Crystal & Case & Functional & Remark & Thermochemical threshold energy at 0 K [eV] \\
\hline
gas-phase ion-pair formation e⁻ + i-C3F7I → CF3CFI⁻ + CF3⁺ + e⁻ & parent molecule: heptafluoro-2-iodopropane & PBE0-D3(BJ)//ωB97X-D3(BJ) & not checked against measurements & 10.49 \\